## gaseous CoF2Cl, name: chlorodifluorocobalt
binary-encounter-Bethe (BEB) theory on Hartree-Fock orbitals with an ωB97M-V threshold results
remark: not checked against measurements; Hartree-Fock's electronic state may differ from DFT's
total electron ionization cross section at 15 eV: 0.283 Å²
total electron ionization cross section at 20 eV: 1.44 Å²
total electron ionization cross section at 30 eV: 3.67 Å²
total electron ionization cross section at 50 eV: 5.95 Å²
total electron ionization cross section at 70 eV: 6.79 Å²
total electron ionization cross section at 100 eV: 7.06 Å²

## alpha-Al2O3 in R-3c, interstitial Rh, net spin 1 μB at charge +2 and 2 μB at charge +1
r2SCAN meta-GGA results
generalised configuration coordinate offset ΔQ between the +2 and +1 charge states: 1.45 amu^½ Å
maximum ionic displacement between the +2 and +1 charge states: 0.13 Å

## gas-phase reaction Al(CH3CH(CH2)CH3)2(acac) → AlH(CH3CH(CH2)CH3)(acac) + CH3C(CH2)CH3, acac: acetylacetonate
ωB97M-V//PBE0-D3(BJ) results
remark: this method missed its lab check
reaction enthalpy at 298 K: 107.4 kJ mol⁻¹

## Li2RhAl in F-43m, r2SCAN structure
HSE06 + Boltzmann transport with a constant mean free path results
remark: not checked against measurements
[ρ(B) − ρ(0)]/ρ(0) (orbital, B ⊥ J, mean of three axes, Bλ = 100 T nm): 0.71 %
[ρ(B) − ρ(0)]/ρ(0) (orbital, B ⊥ J, mean of three axes, Bλ = 1000 T nm): 23 %
orbital Δρ/ρ (B ∥ I, three-axis average, Bℓ = 100 T nm): 0.23 %
orbital Δρ/ρ (B ∥ I, three-axis average, Bℓ = 1000 T nm): 5.3 %

## WSi2(001)/Pca2_1-Hf0.5Zr0.5O2(001)/WSi2(001) junction in short circuit with Si termination of both electrodes, 8 cation planes thick, ordered alloy, tetragonal WSi2 strained to fit the film, abrupt single-domain model, polarization counted from cubic fluorite, at the interface that the polarization points away from
r²SCAN+rVV10 results
remark: not checked against measurements
out-of-plane separation Δz between the film's outermost cations and the electrode's terminating plane: 2.71 Å
Δz_buckling (first electrode layer): 0.29 Å
QTAIM charge per unit area on the closer half of the electrode: 4.65 e/nm²
mean Bader charge on the outermost oxygen atoms of the film: -1.50 e
maximum height of the film's O atoms above its outermost cation plane: 1.84 Å

## rock-salt MgO, Li on the Mg site, global-minimum configuration found for each charge state
HSE06 hybrid DFT results
remark: the supercell may bias an open shell's anisotropy; not checked against measurements
defect level E(+1/0) − Ev, hydrostatic strain with ΔV/V₀ = -1.5%: 0.021 eV
defect level E(+1/0) − Ev, hydrostatic strain with ΔV/V₀ = +1.5%: 0.057 eV
CTL (+1/0) from the valence band edge at -1% strain, [110] uniaxial loading, most favourable orientation: 0.022 eV
CTL (+1/0) from the valence band edge at +1% strain, [110] uniaxial loading, most favourable orientation: 0.015 eV

## 2×1-reconstructed Si(001) with all other surface sites terminated by H, reaction F* + H* → HF(g) (recombinative desorption) at the two atoms of one dimer (Si-F and Ge-H), lateral cell size 2.36 nm²
transition-state theory on rev-vdW-DF2//r²SCAN+rVV10 results
remark: r2SCAN+rVV10 missed its lab check on barriers; the products lie above the transition state
log₁₀ k at 400 °C (barrier crossing, k in s⁻¹): -3.8
log₁₀ k at 600 °C (barrier crossing, k in s⁻¹): 0.1
log₁₀ k at 800 °C (barrier crossing, k in s⁻¹): 2.6
log₁₀ k at 1000 °C (barrier crossing, k in s⁻¹): 4.3

## hydroxylated (-111) surface of monoclinic ZrO2, with 4.5 bridging OH groups per nm², reaction [C2H5O]* + MoO2Cl2 → Cl* + [C2H5O]MoO2Cl at a full inhibitor layer of ethanol (bound by EtOH + OH* → C2H5O* + H2O; 4.5 per nm²), less one molecule per cell,, cell footprint 1.33 nm², gas pressure set to 10 Pa
transition-state theory on rev-vdW-DF2//r²SCAN+rVV10 results
remark: not checked against measurements; no saddle was found; the products lie above the transition state; with estimated vibrations
log10 of the net rate per site in s⁻¹ at 250 °C, for this reaction in the absence of competing ones: 4.2
log10 of the net rate per site in s⁻¹ at 400 °C, for this reaction in the absence of competing ones: 4.2
log10 of the net rate per site in s⁻¹ at 550 °C, for this reaction in the absence of competing ones: 4.1

## MnP-type GeRh, r2SCAN-relaxed structure, b < a < c
PBEsol + Boltzmann transport with a constant mean free path results
remark: the same calculation in r2SCAN missed its lab check; a component's sign depends on the scattering that is assumed; so anisotropic that a polycrystal's value can lie far from the mean
295 K ordinary Hall coeff. (low field, B along a, − for electrons, + for holes): 4.46 ×10⁻¹⁰ m³/C
ordinary RH (B ∥ b, B → 0, 295 K): -1.95 ×10⁻¹⁰ m³/C
ordinary part of the weak-field Hall coefficient at 295 K for H//c (RH < 0 if electron-like): 4.85 ×10⁻¹⁰ m³/C
orientation-averaged normal Hall coefficient at 295 K (low field, negative for n-type conduction): 2.45 ×10⁻¹⁰ m³/C

## solid In(OtBu)3(C2H7N) (C2H7N has SMILES CNC), molecular crystal, SG P21/c, 4 f.u./primitive cell, hypothetical packing from the Ga analog, disordered structure modeled as ordered
r²SCAN+rVV10//rev-vdW-DF2 results
remark: the same calculation in rev-vdW-DF2 missed its lab check on differences between like compounds; the real compound may be bridged, and far less volatile
sublimation energy at 0 K without ZPE: 130.3 kJ mol⁻¹
ΔH_sub(298 K) estimated as ΔE_static − 2RT: 125.4 kJ mol⁻¹

## gaseous CCl2Br, name: bromodichloromethyl radical
PBE0-D3(BJ)//ωB97X-D3(BJ) results
adiabatic IP: 7.98 eV

## In-Ga-Zn oxide (amorphous, 5:1:3 metal atomic ratio), Zn atom (bonded to 4 O; 3.54 Å from the defect) at an O vacancy (charge +2; the missing O was bonded to 2 In, 1 Ga and 1 Zn; nearest metals In at 2.3 Å, In at 2.3 Å, Zn at 2.5 Å, Ga at 2.9 Å and In at 3.3 Å)
r2SCAN meta-GGA results
remark: not checked against measurements; a learned potential made the glass; the structure isn't a minimum in HSE06; includes a lasting rearrangement of the glass; without the cell's charged background, about 0.2 eV higher per unit of positive charge; with the core hole its sign may differ
ΔEB(Zn 1s, initial state) with respect to the pristine-film Zn average: 0.15 eV
initial-state Zn 1s core-level shift (CLS) from the same atom's binding energy in the pristine structure: 0.19 eV